Computed values

[DD-PBE0 on HSE06 geometries] wurtzite gallium(III) nitride (No. 186), complex formed by a Li atom occupying a Ga lattice site and a Sn atom occupying a Ga lattice site, charge 0, spin 1/2, about C1 symmetry, nucleus: Ga with 4 N at 1.92 to 1.95 Å, 1.94 Å from the atom with the most spin (remark: the isotropic part lacks core polarization): isotropic hyperfine parameter a(⁶⁹Ga) = -98.1 MHz, ⁶⁹Ga anisotropic hyperfine parameter b (A∥ = a + 2b) = -0.97 MHz
[r2SCAN+rVV10] amorphous AlOF, ligand transfer F* + BBr3 → Br* + BFBr2, which hands Br to a top Al atom (originally bonded to 4 F and 2 O), 1.39 nm² supercell (remark: this method missed its lab check on barriers; a lower path may exist; one site of one small amorphous model; the saddle may be that of another motion; the starting site has a lower form): activation energy from the adsorbed state = 0.96 eV, TS energy relative to separated reactants = 0.29 eV, backward barrier from the adsorbed product state = 0.31 eV
[HSE06 on r2SCAN geometries] amorphous In-Ga oxide (In:Ga = 2:1), O atom (bonded to 5 In; 3.02 Å from the defect) at interstitial H (charge -1; as a hydroxyl; nearest metals Ga at 2.6 Å, In at 2.7 Å, In at 2.7 Å, In at 2.8 Å and Ga at 3.0 Å) (remark: such values missed their lab check; a learned potential made the glass; it may ionize in a larger cell; metals trap two of the electrons, and in HSE06 such forms are almost never as stable as charge +1): ¹⁷O NMR quadrupolar coupling parameter C_Q = 2.11 MHz
[r2SCAN on HSE06 geometries] zinc-blende gallium(III) arsenide, complex formed by Ga on the As site and an As vacancy, charge 0, spin 1/2, about C1 symmetry, nucleus: Ga with 3 As at 2.43 to 2.51 Å and 1 Ga at 2.48 Å, 2.48 Å from the atom with the most spin (remark: the isotropic part lacks core polarization; in a test radical the isotropic part was over 25% off the all-electron value): isotropic hyperfine parameter a(⁶⁹Ga) = 447 MHz, ⁶⁹Ga anisotropic hyperfine parameter b (A∥ = a + 2b) = 38.6 MHz
[HSE06] HfSiO4 (I41/amd), F on O's site next to interstitial H, charge -1, spin 1/2, about C1 symmetry, nucleus: H with 1 Si at 1.47 Å, part of the defect, 2.63 Å from the atom with the most spin (remark: this charge is never the stable one): weakest principal component of the ¹H hyperfine interaction = 0.73 MHz, intermediate-magnitude principal value of the ¹H hyperfine tensor = -22.4 MHz, ¹H HFC Azz (principal value of largest magnitude) = -24.3 MHz
[ωB97M-V/SMD//B3LYP-D4] H₃PO₄-assisted aqueous hydrolysis of the Si-O bond in SiF₂-O of the strained-SiO₂ ring model SiF₂O(SiH₂O), plus 3 explicit H2O, etchant conc. 1 M, proceeding associatively (remark: this method missed its lab check; in ωB97M-V/SMD it lies below a neighboring minimum, so is no barrier from that side): ΔG(TS2, Si–O cleavage + 2 H transfers) vs. separated reactants at 25 °C = -27.8 kJ/mol
[r2SCAN+rVV10 on rev-vdW-DF2 geometries] unpassivated θ-TaN(0001), Ta-terminated, ordered monolayer of the carboxylic acid C7H6O2 (R-COOH → RCOO* + ½ H2, R = phenyl), surface density 4.48 molecules per nm², 2 in each cell (remark: not checked against measurements): work function of the bare surface = 5.24 eV
[rev-vdW-DF2] adsorbate-free Ag(111) surface, ordered monolayer of the phosphonic acid C6H2F5O3P (R-PO(OH)2 → RPO3H* + ½ H2, R = pentafluorophenyl), surface density 3.97 molecules per nm², 2 in each cell (remark: this kind of calculation missed its lab check): SAM thickness (uncoated surface's top atom to molecules' top atom, H atoms excluded) = 8.7 Å
[LAK on r2SCAN geometries] amorphous In2O3, O atom (bonded to 3 In; 3.56 Å from the defect) at an O vacancy with one H 2.8 Å away (charge -1; as H on metal; the missing O was bonded to 4 In; the metals nearest to the vacant site are In at 1.8 Å, In at 2.1 Å, In at 2.1 Å, In at 2.6 Å and In at 3.7 Å) (remark: such values missed their lab check; a learned potential made the glass; it may ionize in a larger cell; metals trap two of the electrons, and in HSE06 such forms are almost never as stable as charge +1): ¹⁷O NMR quadrupolar coupling parameter C_Q = 4.35 MHz
[HSE06] θ-Al2O3 (C2/m), vacancy of O next to interstitial H, charge 0, spin 1/2, on the O site with 3 Al at a mean 1.79 Å, about Cs symmetry, nucleus: O with 4 Al at 1.80 to 2.01 Å, 3.43 Å from the atom with the most spin, mean of 2 alike (remark: this charge is never the stable one): atomic p spin population ρp (PAW sphere) = 0.009 electrons
[RPBE on r2SCAN geometries] zirconium monocarbide (No. 225), vacancy-mediated migration of Au, occupying the Zr lattice site, associated with a missing Zr atom (remark: not checked against measurements): solute–vacancy binding energy (positive = attractive) = 3.47 eV
[a mean-field microkinetic model on rev-vdW-DF2 (worse than guessing on published processes)] thermal ALD of Ni2Al3 on Al-terminated Ni2Al3(10-11) from Ni(dmap)2, then Al(CH3)3, then H2, doses: 10 Pa for 2 s then 100 Pa for 10 s then 100 Pa for 10 s, with 5 s purges, dmap: 1-dimethylamino-2-propoxide (remark: this model missed its lab check; growth from the precursor alone may be false; the precursor already loosens a ligand as it lands; the model has no sink for the precursor's carbon, so any that stays limits growth; saturation is unsure, as dense layers rebuild the surface; no growth of Ni2Al3, with solid C favoured; that may be false, as this functional puts deposition too far uphill; not yet steady): net growth per cycle of aluminum at a deposition temperature of 100 °C = 0.0050 atoms/nm², net growth per cycle of nickel at a deposition temperature of 100 °C = 0.0096 atoms/nm²
[harmonic transition-state theory on RPBE//rev-vdW-DF2] reaction Ru(CH2CHCHCH2)(PhEt)* → Ru(PhEt)* + CH2CHCHCH2* on Ru(0001) precovered with 5.0 O per nm², 1.59 nm² cell, PhEt: ethylbenzene (remark: the barrier may be far too high, as the path may not begin at the reactant's lowest pose; DFT didn't follow the whole path; may be too fast, as any rise to the separated fragments isn't counted): log10 of the reactive sticking coefficient at 300 °C, neglecting site blocking by the layer = -17.6
[HISS] 3C-gallium(III) phosphide, Re atom occupying a Ga lattice site, spin-polarized, total moment 1 μB at charge state +1 and 0 μB at charge state 0 (remark: this method missed its lab check): ε(0/+) − Ev = 0.53 eV, Ec − ε(0/+) = 2.01 eV
[RPBE-D3//r2SCAN+rVV10] NH2 adsorbed on fluorinated MgO(111), with 13.1 bridging F per nm², coverage 1.09 per nm², intact (remark: not checked against measurements): energy of adsorption, negative when adsorption is favorable = -0.13 eV
[r2SCAN+rVV10] w-Al₀.₇₅Sc₀.₂₅N with 6.25% Si and 2.08% compensating vacancies on the cation sublattice, (0001) thin film, -1% epitaxial strain, one Al₃₂Sc₁₂Si₃N₄₈ SQS supercell, lowest unconstrained path found for ferroelectric switching of 48 f.u. (remark: not checked against measurements): energy barrier for polarization reversal = 72.0 meV per formula unit
[LAK on r2SCAN geometries] amorphous In-Ga-Zn oxide (In:Ga:Zn = 2:3:1), Zn atom (bonded to 4 O at 1.93 to 2.06 Å), defect-free, quenched sample 8 (remark: such values missed their lab check; a learned potential made the glass): ⁶⁷Zn NQCC (C_Q) = 19.5 MHz
[harmonic transition-state theory on optB88-vdW//rev-vdW-DF2] AlH₂* → AlH* + H* on Al/Cu-terminated η2-CuAl(001) (axes b < c < a) (remark: the same calculation in rev-vdW-DF2 missed its lab check on barriers): log10(kf/s⁻¹) at 200 °C = 7.5, log10(kf/s⁻¹) at 300 °C = 8.6, log10(kf/s⁻¹) at 400 °C = 9.3, log10 of the reverse rate constant in s⁻¹ at 300 °C, per site at unit coverages = 8.1
[LDA on r2SCAN+rVV10 geometries] zero-bias junction of FE ZrO₂(001) (Pca2_1) with Ti-terminated TiN(111) on both sides, 8 cation planes thick, rock-salt TiN strained to fit the film, abrupt single-domain model, polarization counted from cubic fluorite, with 1/2 O removed and 1/2 N added for each outermost cation at its top interface (remark: not checked against measurements): energy per unit area for upward polarization relative to downward = -0.19 J/m²
[LAK ΔSCF on r2SCAN geometries] amorphous In-Zn mixed oxide with a molar In-to-Zn ratio of 1:1, In atom (neighbours O at 2.13, 2.19, 2.20, 2.23 and 2.26 Å; H at 1.95 Å; nearest metal Zn at 3.07 Å; 1.95 Å from the defect) at an O vacancy holding one H (charge -1; as H on metal; the missing O was bonded to 3 In; nearest metals In at 2.1 Å, In at 2.2 Å, In at 2.3 Å, Zn at 3.1 Å and Zn at 3.2 Å) (remark: not checked against measurements; a learned potential made the glass; it may ionize in a larger cell; metals trap two of the electrons, and in HSE06 such forms are almost never as stable as charge +1; without the cell's charged background, about 0.2 eV higher per unit of positive charge): In 3d core-level binding energy shift relative to the In average in the defect-free film = -0.07 eV
[ωB97X-D3(BJ)] reactant-side complex (gas-phase oxidative addition, Ni(CO)₃ + N₂H₄ → Ni(NH₂)₂(CO)₃), 2S+1 = 1: entropy difference ΔS vs. free reactants (298 K, 1 bar) = -144.5 J/(mol K), Σq_Hirshfeld (atoms of reactant 1) = -0.21 e
[a collision-limit estimate on r2SCAN-D4//PBE0-D3(BJ)] gas-phase reaction RuH2(PF3)4 → RuH2(PF3)3 + PF3 (remark: not checked against measurements): log10 of the upper limit to the high-pressure-limit rate constant (s⁻¹) at 200 °C = -1.9, log10 of the upper limit to the high-pressure-limit rate constant (s⁻¹) at 300 °C = 1.8, log10 of the upper limit to the high-pressure-limit rate constant (s⁻¹) at 400 °C = 4.5
[r2SCAN with semicore states] amorphous In-Zn mixed oxide with a molar In-to-Zn ratio of 1:5, O atom (bonded to 1 In and 3 Zn at 1.96 to 2.25 Å), defect-free, melt-quenched sample 3 (remark: such values missed their lab check; a learned potential made the glass): ¹⁷O NMR quadrupolar coupling parameter C_Q = 2.19 MHz
[r2SCAN] SiC (P63mc), S on C's site at the C core of the basal 90° Shockley partial, 4H polytype, Burgers vector 1/3⟨1-100⟩, line along ⟨11-20⟩, glide plane (0001), core structure: glide set, with the single-period reconstruction, one defect per 12.3 Å of line: distance between S and its closest neighboring atom at the core, charge +1 = 2.13 Å, net atomic charge of S at the dislocation core from Löwdin population analysis, charge state +1 = -0.06 e, local magnetic moment of S at the dislocation core, charge state +1 (Hirshfeld partitioning) = 0.08 μ_B, distance from the dislocation core center to the most stable site, q = +1 = 3.5 Å, excess Voronoi volume, in the undecorated dislocation core, of the lowest-energy site for defect charge +1 = 3.4 %